Simulation summary

- Rb3Cu8S6 (C2/m): PBE magnetization M 0.00 μB/atom
- MgB2F8 (P-3m1, no. 164): r2SCAN+rVV10 magnetization M 0.00 μB/atom
- Ta5Ir2B12 (R3m): PBE magnetization M 0.00 μB/atom
- CsNb3Se6 (P6322): r2SCAN magnetization M 0.00 μB/atom
- Cs2GeF6 (P-3m1, no. 164): HSE06 magnetization M 0.00 μB/atom
- SrCaNCl (R-3m): r2SCAN+rVV10 magnetization M 0.00 μB/atom
- CuLiS (P63/mmc, no. 194): r2SCAN+rVV10 magnetization M 0.00 μB/atom
- CrHF2 (C2/c): r2SCAN+U magnetization M 0.00 μB/atom
- AgCsCl2 (P4/mmm, no. 123): r2SCAN magnetization M 0.00 μB/atom
- Mn10O9 (P-4, no. 81): r2SCAN magnetization M 0.00 μB/atom
- Mo3S4Br4 (R3m, no. 160): r2SCAN+D4 magnetization M 0.00 μB/atom
- ScFr2Br5 (P4/mmm, no. 123): r2SCAN+rVV10 magnetization M 0.00 μB/atom
- VRbI3 (P63/mmc, no. 194): r2SCAN+U magnetization M 0.00 μB/atom
- NbGdN2S (Cmcm, no. 63): PBE magnetization M 0.00 μB/atom
- KNaMn2O4 (Pm): r2SCAN+U+rVV10 magnetization M 0.00 μB/atom
- ordered Mg0.8Cd0.2S (C2/m, no. 12): HSEsol magnetization M 0.00 μB/atom